DFT results

HISS run on O on C's site with added H near the interface of nitrided SiO2 on the polar faces of 4H-SiC, 3.3 Å into the 4H-SiC from interface 1, the Si face, (0001), of 4H-SiC against nitrided SiO2 (remark: one site in one model; not checked against measurements) finished: energy required to remove the H atom to a free neutral atom at fixed defect charge +2 = -0.84 eV, energy required to remove the H atom to a free neutral atom at fixed defect charge +1 = 2.42 eV, energy required to remove the H atom to a free neutral atom at fixed defect charge 0 = 1.81 eV, binding energy relative to an isolated H atom (positive if bound) with the Fermi level at the 4H-SiC valence band maximum = 1.09 eV, binding energy with respect to free atomic hydrogen for a mid-gap Fermi level in 4H-SiC (positive means favourable) = 2.08 eV, Eb vs. free H atom (EF = Ec of 4H-SiC, > 0 if bound) = 1.97 eV
r2SCAN meta-GGA run on C_O with added H near the a-SiO₂/a-InGaZnO₄ interface, 1.7 Å into the amorphous InGaZnO4 from interface 1 (remark: one site in one model; not checked against measurements) finished: energy required to remove the H atom to a free neutral atom at fixed defect charge -1 = 4.13 eV
HISS run on C_O with added H near the a-Al₂O₃/a-In₃GaZn₂O₈ interface, 2.3 Å into the amorphous In3GaZn2O8 from interface 1 (remark: one site in one model; a nearby site is lower; a lower state of another sort isn't counted; includes a wider rearrangement of the stack; the passivant doesn't stay bonded at the defect; an unsure charge correction; not checked against measurements) finished: energy released on binding a free H atom, with the Fermi level at the conduction-band minimum of amorphous In₃GaZn₂O₈ = 3.02 eV
HISS run on O on N's site with added H near the interface of Al2SiO5 on GaN(0001), 4.1 Å into the GaN from interface 1, the Ga face, (0001), of GaN against Al2SiO5 (remark: one site in one model; its depth differs with its charge; not checked against measurements) finished: binding energy of H in the p-type limit (EF at the GaN VBM, free-atom reference, positive if bound) = 3.69 eV, Eb vs. free H atom (EF = Ev + Eg/2 in GaN, > 0 if bound) = 1.67 eV
HSE06 hybrid DFT run on C_O with added H near the a-Al₂O₃/a-InGaZn₄O₇ interface, 6.6 Å into the amorphous InGaZn4O7 from interface 1 (remark: one site in one model; includes a wider rearrangement of the stack; the passivant doesn't stay bonded at the defect; not checked against measurements) finished: energy required to remove the H atom to a free neutral atom at fixed defect charge +2 = 1.66 eV, energy required to remove the H atom to a free neutral atom at fixed defect charge +1 = 3.21 eV, energy required to remove the H atom to a free neutral atom at fixed defect charge 0 = 2.82 eV, energy required to remove the H atom to a free neutral atom at fixed defect charge -1 = 4.02 eV, energy released on binding a free H atom, with the Fermi level at the conduction-band minimum of amorphous InGaZn₄O₇ = 2.73 eV
r2SCAN meta-GGA run on O vacancy with added H near the interface of orthorhombic Hf₀.₅Zr₀.₅O₂(100) on amorphous SiO₂, 3.0 Å into the orthorhombic Hf0.5Zr0.5O2 from interface 1 (remark: one site in one model; a nearby site is lower; a lower state of another sort isn't counted; the passivant doesn't stay bonded at the defect; not checked against measurements) finished: energy required to remove the H atom to a free neutral atom at fixed defect charge +2 = 0.98 eV
r2SCAN meta-GGA run on W on Ga's site with added H near the interface of amorphous Al2O3 on β-Ga2O3(-201), 7.0 Å into the β-Ga2O3 from interface 1 (remark: one site in one model; not checked against measurements) finished: energy required to remove the H atom to a free neutral atom at fixed defect charge 0 = 1.39 eV
HSE06 hybrid DFT run on O on N's site with added H near the interface of Si3N4 on the polar faces of GaN, 3.9 Å into the GaN from interface 1, the Ga face, (0001), of GaN against Si3N4 (remark: one site in one model; not checked against measurements) finished: binding energy of H in the p-type limit (EF at the GaN VBM, free-atom reference, positive if bound) = 2.84 eV, Eb vs. free H atom (EF = Ev + Eg/2 in GaN, > 0 if bound) = 1.24 eV, energy released on binding a free H atom with the Fermi level at the bottom of the GaN conduction band = 1.80 eV
HISS run on C_O with added H near the a-Al₂O₃/a-InGaZnO₄ interface, 2.8 Å into the amorphous InGaZnO4 from interface 1 (remark: one site in one model; includes a wider rearrangement of the stack; an unsure charge correction; the passivant doesn't stay bonded at the defect; its depth differs with its charge; not checked against measurements) finished: Eb(H) at EF = EV of a-InGaZnO₄ (vs. free H atom, Eb > 0 means bound) = 5.85 eV, binding energy of H relative to a free H atom (positive if bound), Fermi level at midgap of amorphous InGaZnO₄ = 4.07 eV, energy released on binding a free H atom, with the Fermi level at the conduction-band minimum of amorphous InGaZnO₄ = 2.29 eV
HSE06 hybrid DFT run on P on Si's site with added H near the interface of SiO2 on Si(001), 2.7 Å into the Si from interface 1 (remark: one site in one model; includes a wider rearrangement of the stack; its depth differs with its charge; not checked against measurements) finished: energy required to remove the H atom to a free neutral atom at fixed defect charge +1 = 0.93 eV
HSE06 hybrid DFT run on an N dangling bond (backed by two Ga and one Al) with added H near the interface of Si3N4 on the polar faces of Al0.25Ga0.75N, 1.1 Å into the Al0.25Ga0.75N from interface 2, the N face, (000-1), of Al0.25Ga0.75N against Si3N4 (remark: one site in one model; a lower structure may be missing; not checked against measurements) finished: energy required to remove the H atom to a free neutral atom at fixed defect charge 0 = 4.88 eV, binding energy of H in the p-type limit (EF at the Al₀.₂₅Ga₀.₇₅N VBM, free-atom reference, positive if bound) = 4.88 eV, Eb vs. free H atom (EF = Ev + Eg/2 in Al₀.₂₅Ga₀.₇₅N, > 0 if bound) = 4.54 eV, energy released on binding a free H atom with the Fermi level at the bottom of the Al₀.₂₅Ga₀.₇₅N conduction band = 2.68 eV
HSE06 hybrid DFT run on C on N's site with added H near the interface of pseudomorphic Al0.25Ga0.75N on GaN(0001), 4.2 Å into the GaN from interface 1, the Ga face, (0001), of GaN against Al0.25Ga0.75N (remark: one site in one model; the passivant doesn't stay bonded at the defect; not checked against measurements) finished: energy required to remove the H atom to a free neutral atom at fixed defect charge +1 = 2.83 eV
HISS run on nitrogen-vacancy–hydrogen complex near the interface of SiO₂-capped polar GaN, 5.9 Å into the GaN from interface 2, the N face, (000-1), of GaN against SiO2 (remark: one site in one model; an unsure charge correction; the passivant doesn't stay bonded at the defect; its depth differs with its charge; not checked against measurements) finished: energy required to remove the H atom to a free neutral atom at fixed defect charge +3 = 2.47 eV, binding energy of H in the p-type limit (EF at the GaN VBM, free-atom reference, positive if bound) = 3.59 eV
HISS run on V_O–H complex near the a-La₂O₃/a-SiO₂ interface, 1.8 Å into the amorphous La2O3 from interface 1 (remark: one site in one model; not checked against measurements) finished: energy required to remove the H atom to a free neutral atom at fixed defect charge 0 = 3.62 eV, energy released on binding a free H atom, with the Fermi level at the conduction-band minimum of amorphous La₂O₃ = 4.07 eV
r2SCAN meta-GGA run on N on O's site with added H near the interface of amorphous Al2O3 on bixbyite In2O3(001), 7.2 Å into the bixbyite In2O3 from interface 1 (remark: one site in one model; a lower electronic state wasn't relaxed; the defect moves or rebonds away from this site; an unsure charge correction; the passivant doesn't stay bonded at the defect; includes a wider rearrangement of the stack; its depth differs with its charge; not checked against measurements) finished: energy required to remove the H atom to a free neutral atom at fixed defect charge +5 = 4.05 eV, Eb(H) (isolated-atom reference, EF = EV of bixbyite In₂O₃, positive if bound) = 4.05 eV
HSE06 hybrid DFT run on near-interface V_O–H defect in the Al₂O₃/GaN(0001) stack, 4.8 Å into the amorphous Al2O3 from interface 1, the Ga face, (0001), of GaN against Al2O3 (remark: one site in one model; not checked against measurements) finished: energy required to remove the H atom to a free neutral atom at fixed defect charge +1 = 3.66 eV, energy required to remove the H atom to a free neutral atom at fixed defect charge 0 = 1.35 eV, energy released on binding a free H atom with the Fermi level at the bottom of the GaN conduction band = 2.03 eV
HSE06 hybrid DFT run on N on O's site with added H near the interface of amorphous Al2O3 on ZnO(11-20), 2.3 Å into the ZnO from interface 1 (remark: one site in one model; the passivant doesn't stay bonded at the defect; an unsure charge correction; not checked against measurements) finished: binding energy of H in the p-type limit (EF at the ZnO VBM, free-atom reference, positive if bound) = 3.86 eV
HISS run on H-containing O vacancy near the interface of Al₂O₃ on an As-terminated In₀.₅Ga₀.₅As(001) surface, 1.0 Å into the amorphous Al2O3 from interface 1, the upper As-terminated (001) face of In0.5Ga0.5As against Al2O3 (remark: one site in one model; includes a wider rearrangement of the stack; not checked against measurements) finished: energy required to remove the H atom to a free neutral atom at fixed defect charge 0 = 0.71 eV, binding energy of H in the p-type limit (EF at the In₀.₅Ga₀.₅As VBM, free-atom reference, positive if bound) = 1.78 eV, Eb vs. free H atom (EF = Ev + Eg/2 in In₀.₅Ga₀.₅As, > 0 if bound) = 1.36 eV, energy released on binding a free H atom with the Fermi level at the bottom of the In₀.₅Ga₀.₅As conduction band = 1.36 eV
r2SCAN meta-GGA run on C_O with added H near the a-HfO₂/a-InGaZn₄O₇ interface, 3.7 Å into the amorphous InGaZn4O7 from interface 1 (remark: one site in one model; includes a wider rearrangement of the stack; the passivant doesn't stay bonded at the defect; an unsure charge correction; not checked against measurements) finished: energy required to remove the H atom to a free neutral atom at fixed defect charge +5 = 6.60 eV
HISS run on Ga DB (N_3 back-bonds) with added H near the HfO₂/GaN(0001) interface, 0.7 Å into the GaN from interface 1, the Ga face, (0001), of GaN against HfO2 (remark: one site in one model; a lower structure may be missing; a form with H as a separate proton is probably lower; not checked against measurements) finished: energy required to remove the H atom to a free neutral atom at fixed defect charge 0 = 3.59 eV, binding energy of H in the p-type limit (EF at the GaN VBM, free-atom reference, positive if bound) = 0.24 eV
HISS run on N on Si's site with added H near the interface of pseudomorphic Si0.5Ge0.5 on Si(001), 3.1 Å into the Si from interface 1 (remark: one site in one model; not checked against measurements) finished: energy required to remove the H atom to a free neutral atom at fixed defect charge 0 = 3.01 eV, binding energy of H in the p-type limit (EF at the Si₀.₅Ge₀.₅ VBM, free-atom reference, positive if bound) = 3.01 eV, Eb vs. free H atom (EF = Ev + Eg/2 in Si₀.₅Ge₀.₅, > 0 if bound) = 3.01 eV, energy released on binding a free H atom with the Fermi level at the bottom of the Si₀.₅Ge₀.₅ conduction band = 2.68 eV
r2SCAN meta-GGA run on B_Si–H near the interface of HfO₂/SiO₂ on Si₀.₇₅Ge₀.₂₅(001) biaxially strained to Si, 0.0 Å into the Si0.75Ge0.25 from interface 1, the upper (001) face of Si0.75Ge0.25 against SiO2 (remark: one site in one model; not checked against measurements) finished: energy required to remove the H atom to a free neutral atom at fixed defect charge 0 = 3.14 eV, binding energy of H in the p-type limit (EF at the Si₀.₇₅Ge₀.₂₅ VBM, free-atom reference, positive if bound) = 3.14 eV, Eb vs. free H atom (EF = Ev + Eg/2 in Si₀.₇₅Ge₀.₂₅, > 0 if bound) = 3.02 eV, energy released on binding a free H atom with the Fermi level at the bottom of the Si₀.₇₅Ge₀.₂₅ conduction band = 2.74 eV
HISS run on O dangling bond (backed by one Al and one H) with added H near the interface of amorphous Al2O3 on monolayer WSe2, 1.9 Å into the amorphous Al2O3 from interface 2 (remark: one site in one model; includes a wider rearrangement of the stack; a lower structure may be missing; not checked against measurements) finished: ΔEb (positive if bound) vs. a free H atom, EF = Ev of monolayer WSe₂ = 3.90 eV, E_bind (free H atom reference, >0 = bound), EF at midgap of single-layer WSe₂ = 2.99 eV, binding energy (positive if bound) relative to a free H atom, Fermi level at the CBM of monolayer WSe₂ = 2.08 eV
HISS run on V_Si plus added H close to the interface between HfSiO₄ and Si(001), 3.1 Å into the Si from interface 1, the upper (001) face of Si against HfSiO4 (remark: one site in one model; includes a wider rearrangement of the stack; the defect moves or rebonds away from this site; its depth differs with its charge; not checked against measurements) finished: dissociation energy to release a free H atom with the Fermi level at the VBM of Si (positive if bound) = 2.25 eV
r2SCAN meta-GGA run on N_O with added H near the a-Al₂O₃/a-InGa₃Zn₂O₈ interface, 0.2 Å into the amorphous InGa3Zn2O8 from interface 1 (remark: one site in one model; a nearby site is lower; a lower state of another sort isn't counted; includes a wider rearrangement of the stack; an unsure charge correction; the passivant doesn't stay bonded at the defect; its depth differs with its charge; not checked against measurements) finished: Eb(H) at EF = EV of a-InGa₃Zn₂O₈ (vs. free H atom, Eb > 0 means bound) = 4.80 eV
r2SCAN meta-GGA run on Cu_Ga with added H near the a-HfO₂/a-InGaZnO₄ interface, 3.1 Å into the amorphous InGaZnO4 from interface 1 (remark: one site in one model; not checked against measurements) finished: energy required to remove the H atom to a free neutral atom at fixed defect charge 0 = 4.36 eV, Eb(H) at EF = EV of a-InGaZnO₄ (vs. free H atom, Eb > 0 means bound) = 4.96 eV, binding energy of H relative to a free H atom (positive if bound), Fermi level at midgap of amorphous InGaZnO₄ = 4.36 eV, energy released on binding a free H atom, with the Fermi level at the conduction-band minimum of amorphous InGaZnO₄ = 3.95 eV
HSE06 hybrid DFT run on V_Si plus added H close to the interface between Si₃N₄ and Si(001), 3.8 Å into the Si from interface 1 (remark: one site in one model; includes a wider rearrangement of the stack; the passivant doesn't stay bonded at the defect; its rebonding leaves an atom further out short of a bond; not checked against measurements) finished: energy required to remove the H atom to a free neutral atom at fixed defect charge +2 = 2.63 eV
r2SCAN meta-GGA run on ordinary Si-Si bond with an additional hydrogen atom close to the interface between SiO₂ and Si₀.₅Ge₀.₅(001) coherently strained to Si, 1.6 Å into the Si0.5Ge0.5 from interface 1 (remark: one site in one model; not checked against measurements) finished: energy required to remove the H atom to a free neutral atom at fixed defect charge +1 = 2.82 eV, binding energy of H in the p-type limit (EF at the Si₀.₅Ge₀.₅ VBM, free-atom reference, positive if bound) = 1.26 eV